{"compound": "GaF3(01-12) (6-fold coordinated site)", "system": "reaction Ga* + F* + Al(CH3)3(g) → Ga(CH3)* + AlF(CH3)2(g) at a top Ga atom (originally bonded to 6 F), lateral cell area of 2.01 nm²", "method": "RPBE//r2SCAN+rVV10", "remark": "not checked against measurements; a state may be metastable", "reaction energy of the ligand's uptake [eV]": -1.27}
{"compound": "gaseous CrBr3", "method": "PBE0-D3(BJ)", "Cr-Br distance (centre to ligand) [Å]": 2.269, "intrinsic atomic orbital charge on the central Cr [e]": 1.09, "Bader charge on the central Cr [e]": 1.40}
{"compound": "amorphous Si3N4 with 4.3 NH2 and 4.3 NH per nm²", "system": "reaction MeSO3H → O3SMe* + H* (by O-H scission, opening one of the surface's Si-N bonds; MeSO3H = methanesulfonic acid), 1.16 nm² cell, gas at 10 Pa", "method": "transition-state theory on HSE06-D3(BJ)//r2SCAN+rVV10", "remark": "r2SCAN+rVV10 missed its lab check on sticking probabilities; a higher saddle may lie on the way; its edge-sharing tetrahedra may be unusually reactive; one patch of a glass that a learned potential made; the product can fall back, so it assumes a further step that takes 1 s; the slab has a lower form; with estimated vibrations", "log10 of the net rate per site in s⁻¹, ignoring competing reactions (150 °C)": 0.6, "log10 of the net rate per site in s⁻¹, ignoring competing reactions (250 °C)": -1.7, "log10 of the net rate per site in s⁻¹, ignoring competing reactions (350 °C)": -3.6, "log10 of the net rate per site in s⁻¹, ignoring competing reactions (450 °C)": -5.0}
{"compound": "a 5-atom Sn cluster on Ru(0001), with a quarter layer of O in hcp hollows (2×2)", "system": "unreacted with the surface", "method": "r2SCAN+rVV10", "remark": "this method missed its lab check; the slab's magnetism may be an artefact", "energy of the heaped or upright form less the flat-lying form [eV]": 1.77}
{"compound": "the reaction SiH3N(C(CH3)(NCH3))(CH3)* → SiH2N(C(CH3)(NCH3))(CH3)* + H* on Ru/Si-terminated CsCl-type RuSi(110)", "method": "harmonic transition-state theory on rev-vdW-DF2", "remark": "this method missed its lab check on barriers; it probably has a faster way to split; no saddle was found on the path", "log10 of the forward rate constant in s⁻¹ (200 °C)": 9.7, "log10 of the forward rate constant in s⁻¹ (300 °C)": 10.3, "log10 of the forward rate constant in s⁻¹ (400 °C)": 10.8, "log10 of the backward rate constant in s⁻¹ (300 °C, per site at unit coverages)": 8.2, "log10 of the reaction probability per collision from the gas (300 °C)": 0.0}
{"compound": "F-43m SiGe containing 2.2×10²⁰ cm⁻³ of Sb_Si defects (0.926% of Si sites)", "system": "ordered alloy, periodically repeated neutral dopants, lattice constants fixed at the undoped r2SCAN values, no SOC", "method": "DFT (r2SCAN)", "remark": "not checked against measurements", "dopant scattering potential for electrons (rms matrix element times cell volume, between states 0.38 Å⁻¹ apart and 0.00 eV from the band edge) [eV Å³]": 12}
{"compound": "zinc-blende gallium(III) phosphide", "space_group": "F-43m", "system": "interstitial P (P_i), charge +1, Cs symmetry, local vibrational mode: the 2nd highest of 6 found about its light atoms, mainly a stretch of Ga-P", "method": "DFT (r2SCAN)", "remark": "further local modes may be missing", "harmonic wavenumber [cm-1]": 463, "harmonic wavenumber (64-site cell, one k-point) [cm-1]": 462}
{"compound": "a-Ga-Zn-O (cation ratio Ga:Zn = 1:5)", "system": "Zn atom (bonded to 4 O; 3.91 Å from the defect) at interstitial H (charge -1; as H on metal; nearest metals Zn at 1.6 Å, Zn at 1.8 Å, Zn at 2.6 Å, Ga at 2.9 Å and Zn at 3.2 Å)", "method": "HSE06 on r2SCAN geometries", "remark": "such values missed their lab check; a learned potential made the glass; usually not the lowest form at this charge", "quadrupole coupling C_Q of ⁶⁷Zn [MHz]": 16.6}
{"compound": "an O vacancy in a stack of amorphous SiO2 between TiN(001) electrodes with 1.7 more O per nm²", "system": "8.3 Å from the electrode's outer plane at interface 2, in the amorphous SiO2, at a site bonded to 2 Si, 8.6×10¹³ per cm²", "method": "DFT (r2SCAN)", "remark": "one site in one model; not checked against measurements", "formation energy at the electrode's Fermi level (against O2 molecules) [eV]": 6.52, "scavenging energy to move this site's O into the electrode (negative if favourable) (on an inner site of the electrode's N, which is pushed towards the interface or into it) [eV]": 4.63, "scavenging energy to move this site's O into the electrode (negative if favourable) (in a vacancy of N that the electrode already has) [eV]": 1.82, "energy to move this site's O to the nearer interface (negative if favourable) [eV]": 2.22}
{"compound": "Si28B6P4O75 glass (a borophosphosilicate with Si, B and P in the atomic proportions 14:3:2)", "system": "one NH3 molecule, at the diffusion bottleneck of one supercell, ring containing 7 Si, 1 B, 1 P and 9 O, centred 2.09 Å from the nearest atom of the undistorted network, closest approach H···O 2.24 Å", "method": "transition-state theory on r2SCAN+rVV10", "remark": "not checked against measurements; the glass is a bond-switching model; a lower path may be missing; uncertain by an order of magnitude or more; a real film may be far more permeable", "log10 of the permeability in mol/(m s Pa) (that cell's, dilute gas, 200 °C)": -20.3, "log10 of the permeability in mol/(m s Pa) (that cell's, dilute gas, 400 °C)": -18.8, "log10 of the permeability in mol/(m s Pa) (that cell's, dilute gas, 900 °C)": -17.1}
{"compound": "neutral P atom interacting with a neutral Ga atom in vacuum", "system": "lowest-energy state found, μ > 0 for Ga(δ+) polarity", "method": "scalar-relativistic r2SCAN", "dipole moment (1.8 Å apart) [D]": 1.20, "dipole moment (2 Å apart) [D]": 1.62}
{"compound": "copper cluster (n = 2) on a bare RuAl(110) substrate", "system": "most favorable adsorption geometry found, cluster unreacted with the surface", "method": "DFT (PBEsol)", "remark": "the same calculation in r2SCAN+rVV10 missed its lab check", "binding energy per atom against isolated adatoms (positive if bound) [eV]": 0.14, "energy to detach one atom as an isolated adatom [eV]": 0.28, "energy per atom relative to the bulk metal [eV]": 0.43, "binding energy per atom against free atoms (positive if bound) [eV]": 3.64}